formula & space group & case & method & computed E_g [eV] \\
\hline
hexagonal InSn3 intermetallic & P6_3/mmc & (0001) surface, t_film = 10.9 Å & HSE & 0.00 \\